DFT results

| formula | symmetry | functional | lowest optical phonon at the zone centre (negative if imaginary) [cm⁻¹] |
|---|---|---|---|
| rhombohedral Ag$_{4}$AlLa$_{2}$Zn | No. 166 | PET-OMAD-S (machine-learned potential) | -25.69 |